Computed values

CsLaZnTe3 (Cmcm), neutral V_La, 36-atom supercell, referenced to the pure elements by PET-OMat-S+D3(BJ) (machine-learned potential) => formation enthalpy 6.5 eV
InGaSe2, Cd substituting for In in a sheet, 1 in 9 by DFT-PBE => lattice constant a 3.969 Å, vertical distance between the top and bottom atoms 5.140 Å, average distance from the impurity site to the 4 nearest atoms 2.654 Å, areal strain based on area per atom 1.206 %
GaAlAsSb (P3m1), (11-20) surface, 4.2 Å film by PBE+D3 (remark: doubtful: it includes the strain energy of another functional's geometry) => γ_surf 0.6 J/m²
Ge2SiN4 (Cc), neutral V_Si, 28-atom supercell by DFT-PBE => net spin magnetisation per cell 4 μB